Computed values

1. gaseous GeMe2(OMe)⁻, singlet, anion of: methoxodimethylgermanium: ωB97X-D3(BJ) E_ZPE 3.047 eV
2. gaseous BiMe2, name: dimethylbismuth: ωB97X-D3(BJ) E_ZPE 1.948 eV
3. gaseous Al(CH2Ph)Cl2⁺, doublet, cation of: (benzyl)dichloroaluminium: ωB97X-D3(BJ) E_ZPE 3.322 eV
4. gaseous Nb(OH)⁺, quartet, cation of: hydroxoniobium: ωB97X-D3(BJ) E_ZPE 0.334 eV
5. gaseous SnCl2(thf), name: dichloro(tetrahydrofuran)tin: ωB97X-D3(BJ) E_ZPE 3.326 eV
6. gaseous GeHF⁻, doublet, anion of: fluorogermylene: ωB97X-D3(BJ) E_ZPE 0.183 eV
7. gaseous HfS2⁺, doublet, cation of: hafnium disulfide: ωB97X-D3(BJ) E_ZPE 0.064 eV
8. gaseous GeF4(NMe3)⁺, doublet, in loosely held pieces, cation of: tetrafluoro(trimethylamine)germanium: ωB97X-D3(BJ) E_ZPE 3.539 eV
9. gaseous WCp2H2⁻, doublet, anion of: bis(cyclopentadienyl)dihydridotungsten: ωB97X-D3(BJ) (remark: the ion is at best metastable) E_ZPE 4.921 eV
10. gaseous Sn(dmamp)2⁻, doublet, rearranged, anion of: bis(1-dimethylamino-2-methyl-2-propoxo)tin: ωB97X-D3(BJ) (remark: the ion is at best metastable) E_ZPE 10.846 eV
11. gaseous NbF5(PH3)⁻, doublet, anion of: pentafluoro(phosphine)niobium: ωB97X-D3(BJ) E_ZPE 0.993 eV
12. gaseous BiPh2⁺, singlet, cation of: diphenylbismuth: ωB97X-D3(BJ) E_ZPE 4.975 eV